Task: estimate the r2SCAN+rVV10 result for HfPdSn (110) on top of Si (110).
Answer: work of interfacial separation 2.66 J m⁻², shortest film–substrate distance 2.43 Å and interface dipole -0.66 eV

Task: estimate the r2SCAN+rVV10 result for cubic CuI (110) on top of CaB$_{2}$O$_{4}$ (001).
Answer: work of interfacial separation 0.27 J m⁻², shortest film–substrate distance 2.03 Å and interface dipole 0.74 eV

Task: estimate the r2SCAN+rVV10 result for cubic HfO$_{2}$ (111) on top of InSe (0001) (P6$_{3}$/mmc).
Answer: work of interfacial separation 0.27 J m⁻², shortest film–substrate distance 3.21 Å and interface dipole 0.06 eV

Q: What does r2SCAN+rVV10 give for bilayer ZnPS$_{3}$ (remark: this method failed a lab check: work of separation)?
A: The interlayer separation energy is 0.256 J m⁻².

Q: What does r2SCAN+rVV10 give for CuZn (110) bonded to B-terminated TiB$_{2}$ (0001)?
A: The work of separation (WoS) is 3.76 J m⁻², the adhesion work (no more than twice the surface energy of the metal) is 3.23 J m⁻², the Young–Dupré contact angle is 0 ° and the interface distance d$_{int}$ is 1.86 Å.

Q: What does r2SCAN+rVV10 give for Ba$_{2}$ZrS$_{4}$ (001) on top of InGa$_{3}$N$_{4}$ (010) [wurtzite (11-20)]?
A: The work of interfacial separation is 0.78 J m⁻², the shortest film–substrate distance is 2.42 Å and the interface dipole is -1.21 eV.

Q: What does r2SCAN+rVV10 give for hexagonal C (0001) on top of AgCd$_{2}$GaS$_{4}$ (100) (remark: this method failed a lab check: work of separation)?
A: The work of interfacial separation is 0.24 J m⁻².

Q: What does r2SCAN+rVV10 give for NiB (110) on top of K$_{2}$O (111) (remark: this method failed a lab check: work of separation)?
A: The work of interfacial separation is 0.71 J m⁻².

Task: estimate the r2SCAN+rVV10 result for Au (001) bonded to baddeleyite-structured ZrO$_{2}$ (001) (remark: this method failed a lab check: a work of adhesion's change between two substrates).
Answer: work of separation (WoS) 0.79 J m⁻², adhesion work (no more than twice the surface energy of the metal) 0.79 J m⁻² and Young–Dupré contact angle 116 °

Q: What does r2SCAN+rVV10 give for I-42d AgInTe2(001) on Amm2 BaTiO3(100)?
A: The work of interfacial separation is 0.36 J m⁻², the shortest film–substrate distance is 2.14 Å and the interface dipole is 2.68 eV.

Q: What does r2SCAN+rVV10 give for P63/mmc Ta3AlC2(0001) on Pna21 LiB3O5(100) (remark: this method failed a lab check: work of separation)?
A: The work of interfacial separation is 1.30 J m⁻².

Q: What does r2SCAN+rVV10 give for P21/c Ba2TiO4(10-1) on F-43m GaSb(110)?
A: The work of interfacial separation is 0.88 J m⁻², the shortest film–substrate distance is 1.88 Å and the interface dipole is -2.07 eV.

Q: What does r2SCAN+rVV10 give for Im-3m Na(110) on Pnma YCrO3(100) (remark: this method failed a lab check: work of separation)?
A: The work of interfacial separation is 1.09 J m⁻².

Q: What does r2SCAN+rVV10 give for MoSi$_{2}$ (101) on top of TaGe$_{2}$ (0001)?
A: The work of interfacial separation is 2.92 J m⁻², the shortest film–substrate distance is 2.31 Å and the work function of MoSi$_{2}$ minus that of TaGe$_{2}$ is 0.56 eV.

Task: estimate the r2SCAN+rVV10 result for Li$_{2}$Se (110) on top of Gd$_{2}$O$_{3}$ (110).
Answer: work of interfacial separation 1.01 J m⁻², shortest film–substrate distance 1.81 Å and interface dipole 1.12 eV

Q: What does r2SCAN+rVV10 give for Pt (111) bonded to ε-TaN-structured TaN (11$\bar{2}$0) (remark: this method failed its lab check)?
A: The work of separation (WoS) is 2.43 J m⁻², the adhesion work (no more than twice the surface energy of the metal) is 2.43 J m⁻² and the Young–Dupré contact angle is 81 °.